Computed values

compound  symmetry  system  theory  remark  result
amorphous-phase Si3N4  -  reaction Si-N + H2 → Si-H + H-N of one molecule with one Si-N bond, product structure, from one representative bond of length 1.75 Å between the attacked Si (bound to 4 N) and the departing N (bound to 3 Si, at 113° and 123° to the bond)  r2SCAN+rVV10  a learned potential made the glass; the attacked bond doesn't fully break  net Bader charge of the silicon atom under attack 3.05 e; leaving N Bader charge -2.04 e; QTAIM charge of the molecule's attacking H atom -0.72 e; Bader charge q(H) of the transferred atom 0.46 e
dimerized Ge(100)-(2×1) surface saturated with one H atom per dimer atom  -  reaction Ge-H* + SiH4 → Ge-SiH3* + H2, surface cell area 1.28 nm²  ωB97M-V//r2SCAN+rVV10  r2SCAN+rVV10 missed its lab check on barriers; other bonds change too  activation barrier relative to the adsorbed state 2.24 eV; ΔETS (vs. separated reactants) 1.96 eV
gaseous ZrCl2⁻  -  doublet, anion of: zirconium dichloride  ωB97M-V//ωB97X-D3(BJ)  -  electronic energy difference E(quartet) − E(doublet) 0.38 eV
trivalent silicon center bonded to two Si and one Ge near the boundary between nitrided SiO2 and Si0.75Ge0.25(110) biaxially strained to match silicon  -  0.7 Å into the Si0.75Ge0.25 from interface 1, Fermi level at the VBM of Si0.75Ge0.25, against H2 molecules  HISS  one site in one model; not checked against measurements  E_form(q = +1) with respect to the H-passivated site 1.28 eV; E_form(q = 0) with respect to the H-passivated site 1.23 eV; E_form(q = -1) with respect to the H-passivated site 2.24 eV
cubic diindium trioxide  -  S_O, charge-neutral  PBEsol (partly with r2SCAN force constants) + T-matrix and Boltzmann transport  the same calculation in r2SCAN missed its lab check  critical defect concentration for a 10% drop in κL at room temperature 9.7e+19 cm⁻³
SiO2 on the polar planes of SiC (4H polytype)  -  C atom (bonded to 1 H at 1.12 Å and 3 Si at 1.91 to 1.96 Å; bonded to the added H; 0.5 Å into the 4H-SiC from the interface at the C face (000-1) of 4H-SiC) at interstitial H (charge +1; at the interface at the C face (000-1) of 4H-SiC) in a stack  HSE  one small model of the interface  ground-state intrinsic atomic orbital charge q_IAO of C -1.01 e
rutile TiO2 with 2 Ti replaced by Al and 1 oxygen vacancy in a supercell of 16 formula units  -  lowest arrangement found, (110) film strained 50% of the way to the lattice of MoO2, space group Cm  GGA-PBEsol  not checked against measurements; the rutile cell can't hold a distortion that may lower it; for one orientation of the dopants  lowest zone-centre optical mode frequency (47-atom cell, LO–TO splitting neglected) 59 cm⁻¹; highest zone-centre optical phonon frequency in the 47-atom cell without LO-TO splitting 885 cm⁻¹
amorphous As2Se3  -  -  r2SCAN+rVV10  a learned potential made the glass  calculated band gap measured between the tail-state edges 1.50 eV
extra Na atom in porous OSG (SiCOH) with CH3:Si = 2:3  -  charge q = 0, average of all cells  r²SCAN  the glass is a bond-switching model  Bader charge of Na in the initial-state minimum before the hop 0.25 e; net spin moment at the initial site of the migration path 1 μB; first-neighbor distance of Na at the starting point of the migration path 2.51 Å; strain energy of the glass in the initial state of migration 0.08 eV
a-Ga-Zn-O (cation ratio Ga:Zn = 5:1)  -  Zn atom (bonded to 4 O; 2.48 Å from the defect) at an O vacancy holding two H (charge +2; as one H on metal and a hydroxyl; the missing O was bonded to 2 Ga and 2 Zn; nearest metals Ga at 1.8 Å, Zn at 2.2 Å, Ga at 2.3 Å, Zn at 2.5 Å and Ga at 3.2 Å)  r²SCAN  not checked against measurements; a learned potential made the glass; without the cell's charged background, about 0.2 eV higher per unit of positive charge; with the core hole its sign may differ  initial-state contribution to the Zn 1s binding energy shift from the average over Zn atoms in the defect-free film 0.17 eV; initial-state ΔBE(Zn 1s) vs. the same atom without the defect 0.48 eV
CH2NH2 adsorbed on Si-terminated ZrSi2(021) (axes c < a < b)  -  -  RPBE//rev-vdW-DF2  the same calculation in rev-vdW-DF2 missed its lab check  formation energy relative to CH4(g), NH3(g) and H2(g) 0.68 eV
reaction Ir(MeCp)(cod)(g) + 75/2 O3(g) → Ir(s) + 14 CO2(g) + 75/2 O2(g) + 19/2 H2O(g)  -  cod: 1,5-cyclooctadiene  optB88-vdW//rev-vdW-DF2  this method missed its lab check, putting depositions too far uphill  electronic energy change of the reaction, ΔE -129.15 eV; ΔrG at 200 °C, pi = 1 bar for every gas -144.35 eV; ΔrG at 300 °C, pi = 1 bar for every gas -147.65 eV; ΔrG at 400 °C, pi = 1 bar for every gas -150.87 eV
bare Mo(110) slab  -  reaction HfCp(NMe2)3 → C11H22HfN3* + H* (by C-H scission; HfCp(NMe2)3 = (cyclopentadienyl)tris(dimethylamido)hafnium), surface cell area 1.12 nm², p = 10 Pa  transition-state theory on optB88-vdW//r2SCAN+rVV10  r2SCAN+rVV10 missed its lab check on sticking probabilities; crowded by its periodic images  Arrhenius activation energy of the surface reaction starting from the adsorbed state at 250 °C 0.34 eV; log10 of the rate constant from the adsorbed state in s⁻¹ at 250 °C 9.7; decadic logarithm of the reverse reaction rate constant, k in s⁻¹, at 250 °C 2.7; log10 of the reactive uptake coefficient at 250 °C 0.0
Ir adatom on a free-standing 1H-WSe2 monolayer with a V_Se2 column vacancy (top and bottom Se of the same column missing)  -  -  RPBE on r2SCAN+rVV10 geometries  the same calculation in r2SCAN+rVV10 missed its lab check  E_bind at the most favourable binding site, free-atom reference, positive when bound 4.45 eV; transition-state energy for penetration relative to the free atom -3.36 eV; ΔE_min (ref. adatom on pristine sheet) -2.61 eV; saddle-point energy for permeation through the sheet, relative to an adatom on the pristine sheet -1.52 eV
a free-standing (110) film of 8 cation layers cut from polar orthorhombic (Pca21) HfO2  -  polar axis c, 1×2 cell, bare  one-shot HSE06 on r2SCAN+rVV10 orbitals and geometries  not checked against measurements; the k-mesh can miss a band edge  electron affinity (EA) based on the bulk conduction band edge, averaged over the top and bottom surfaces 0.73 eV
an isolated pair of neutral Sc and Mo atoms  -  lowest electronic state found, spin-unrestricted  scalar-relativistic r2SCAN  -  ⟨S²⟩(R = 0.25 Å) 3.76; ⟨S²⟩(R = 0.3 Å) 3.76; ⟨S²⟩(R = 0.35 Å) 8.75; ⟨S²⟩(R = 0.4 Å) 8.75; ⟨S²⟩(R = 0.45 Å) 0.76; ⟨S²⟩(R = 0.5 Å) 0.76
vacant O site near the boundary between non-crystalline Al2O3 and non-crystalline InGaZn4O7  -  with the Fermi level at the a-InGaZn4O7 VBM and O2 molecules as reference state, 5.0 Å into a-InGaZn4O7 from interface 1, bonds to 1 gallium and 3 zinc  HSE  one site in one model; includes a wider rearrangement of the stack; a lower structure may be missing; not checked against measurements  formation energy, charge state +2 -0.85 eV
a shorted capacitor of tetragonal (P4mm) PbTiO3 (001) between Pd(001) electrodes  -  17 cation planes thick, ending in PbO, fcc Pd strained to fit the film, abrupt single-domain model, planes counted from the interface that the polarization points away from  r2SCAN+rVV10  not checked against measurements  average atoms-in-molecules (AIM) charge per cation in cation layer 1 1.39 e; average atoms-in-molecules (AIM) charge per cation in cation layer 2 2.29 e; average atoms-in-molecules (AIM) charge per cation in cation layer 3 1.43 e; average atoms-in-molecules (AIM) charge per cation in cation layer 4 2.30 e; average atoms-in-molecules (AIM) charge per cation in cation layer 5 1.43 e; average atoms-in-molecules (AIM) charge per cation in cation layer 6 2.30 e
amorphous InGaZnO_x (In/Ga/Zn molar ratio 2/1/3)  -  O atom (bonded to 1 In and 3 Zn; 3.94 Å from the defect) at interstitial H (charge -1; as a hydroxyl; nearest metals Zn at 2.3 Å, Zn at 2.4 Å, Zn at 2.5 Å, In at 2.5 Å and Zn at 2.7 Å)  LAK on r2SCAN geometries  such values missed their lab check; a learned potential made the glass; it may ionize in a larger cell; metals trap two of the electrons, and in HSE06 such forms are almost never as stable as charge +1; includes a lasting rearrangement of the glass  nuclear quadrupole coupling constant C_Q of ¹⁷O 2.43 MHz
the aqueous equilibrium [VO2(H2O)4]⁺ + C2H5NO2 ⇌ [VO(C2H5NO2)(OH)2(H2O)2]⁺ + H2O  -  ligand, in any protonation state: glycinate  ωB97M-V/SMD//B3LYP-D4 with 12 explicit outer waters  not checked against measurements, and ωB97M-V/SMD's mean absolute error on binding constants is 1.8 log units  log10(Keq) at T = 25 °C 0.8; standard Gibbs free energy change for the reaction at 25 °C -4.8 kJ mol⁻¹
amorphous In-Zn oxide (In:Zn = 1:5)  -  Zn atom (bonded to 4 O; to 5 O without the defect; 2.54 Å from the defect) at an O vacancy (charge +2; the missing O was bonded to 4 Zn; nearest metals Zn at 2.0 Å, Zn at 2.4 Å, Zn at 2.4 Å, Zn at 2.5 Å and Zn at 3.2 Å)  r²SCAN  such values missed their lab check; a learned potential made the glass; includes a lasting rearrangement of the glass  nuclear quadrupole coupling constant C_Q of ⁶⁷Zn -12.2 MHz; quadrupole asymmetry parameter η 0.62
the gas-phase reaction Rh(EtCp)(cod) + NH3 → Rh(NH2)(cod) + EtCpH  -  cod: 1,5-cyclooctadiene  r2SCAN-D4//PBE0-D3(BJ)  not checked against measurements; the saddle lies below the separated products; the barrier from the reactants' complex may be much higher  single-step enthalpy of the transition state relative to separated reactants at 298 K 125.9 kJ mol⁻¹
dicobalt hexacarbonyl tert-butylacetylene adsorbed on a free monolayer of h-BN  -  molecular adsorbate, areal density 0.74 nm⁻²  RPBE-D3//r2SCAN+rVV10  not checked against measurements  electronic adsorption energy ΔE_ads, exothermic negative -0.68 eV
β-Ga2O3  C2/m  Ti on Ga's site, octahedral Ga site, charge +1, no free-carrier scattering, 1e20 defects/cm³, averaged over directions  HSE06 (partly with r2SCAN force constants) + T-matrix and Boltzmann transport  the same calculation in r2SCAN missed its lab check on dopants that give free carriers; the defect's scattering is probably a little low; the change in the bonds probably reaches beyond the atoms calculated; probably a little high, from the phonon mesh  suppression of the phonon thermal conductivity at room temperature 4.0 %; excess thermal resistivity at room temperature 2.6 m K/kW
c-[C(C(C)(CH2))CCC(CH3)(O)CHCH]* + O* → c-[C(C(C)(CH))CCC(CH3)(O)CHCH]* + OH* on Ru(10-11)  -  -  optB88-vdW//rev-vdW-DF2  not checked against measurements  ΔEr (each adsorbed species calculated separately) 0.73 eV
conversion of [Ni(H2O)6]²⁺ to dissolved [Ni(C3H2O4)(H2O)4] in water with uptake of one C3H2O4²⁻ and loss of 2 H2O  -  ligand, in any protonation state: malonate  r2SCAN-D4/SMD//B3LYP-D4 with 12 explicit outer waters  the same calculation in ωB97M-V/SMD missed its lab check; the method's mean absolute error on like measurements is 1.9 log units  log K for binding at 25 °C 7.4
gas-phase dissociation GaMe2(SiCl3)⁺ → GaMe(SiCl3)⁺ + CH3  -  -  ωB97M-V//ωB97X-D3(BJ)  not checked against measurements  ΔE_diss(0 K) 1.09 eV
hexagonal gallium mononitride  -  Ni_i, charge-state-specific ground-state geometry  HSE  not checked against measurements  relaxation volume in charge state 0 12.9 Å³; formation energy sensitivity to equibiaxial tensile strain in the (001) plane for the defect with charge 0, ∂E_form/∂ε -255 meV/%; strain sensitivity of the defect formation energy under [100] uniaxial tensile stress, signed minimum over orientations (q = 0) -99 meV/%; strain derivative of the defect formation energy for uniaxial stress along [100] (tensile strain positive), charge state 0, maximum over defect orientations -62 meV/%
AlN(0001) with NH2 and NH3 coadsorbed in a 3:1 ratio and occupying all top-layer Al sites  -  band of the Al-N stretch of NH2 bonded to Al (mixed with the motion of the slab's own bonds; wag of NH2 bonded to Al; the lower in wavenumber of 2 such; 11 modes per cell), 1.0 nm² surface cell  GGA-PBEsol  the slab has an unscreened polarization field  intensity-weighted average harmonic wavenumber 640 cm⁻¹
WSe2 in the monolayer limit  -  recoil ejection of Se from the surface, T = 0 K, cell area A = 1.51 nm², outward recoil ⊥ surface, outermost Se bound to 3 substrate W atoms  r2SCAN molecular dynamics  not checked against measurements; from the kinematics of one elastic head-on hit from behind, so not a sputtering threshold  minimum He projectile energy E_min for the threshold recoil 33.1 eV; minimum Ne projectile energy E_min for the threshold recoil 9.37 eV; minimum Ar projectile energy E_min for the threshold recoil 6.81 eV; minimum Kr projectile energy E_min for the threshold recoil 6.08 eV; minimum Xe projectile energy E_min for the threshold recoil 6.47 eV; threshold incident electron energy Eth for knock-on ejection 185 keV
Si(111), with one H on each top Si atom, after adsorbing 5.2 HCl per nm²  -  removal of one surface atom as SiCl2(g), 1.15 nm² cell  r2SCAN+rVV10  not checked against measurements; a rebuilt layer, which a real surface needn't reach; an upper bound  lowest-energy removal cost among the sites examined, any ligands taken off the surface 1.96 eV
ferroelectric Pca2_1 Hf0.5Zr0.5O2(111) film sandwiched between Ru(0001) electrodes under short-circuit conditions  -  6 cation planes thick, ordered alloy, hcp Ru strained to fit the film, abrupt single-domain model, polarization counted from cubic fluorite, with 1/2 O added and 1/2 H added for each outermost cation at its top interface, polarized away from the top interface  HSE06 band edges on the r2SCAN+rVV10 line-up  this method missed its lab check  electron Schottky barrier height with polarization pointing away from the interface 2.75 eV; Φn (P pointing toward the interface) 2.51 eV; Φp (P pointing away from the interface) 2.99 eV; p-type SBH (polarization into the interface) 3.24 eV